compound, system, method, remark, smallest bond length d(Co–Co) [angstrom], upper end of the Co–Co bond-length range [angstrom], length of the Co-Cl bond to the adsorbed species [angstrom], length of the Co-In bond to the adsorbed species [angstrom]
bare Co(0001) slab, "surface Co atom (bonded to 9 Co, and to Cl and In of the adsorbate; 0.1 Å above the adsorbate-free surface's top heavy atom) beside reacted InCl3 (split into In (on Co) and 3 × Cl (on Co)), θ = 1.19 nm⁻²", r²SCAN+rVV10, other products may be lower, 2.42, 2.55, 2.40, 2.92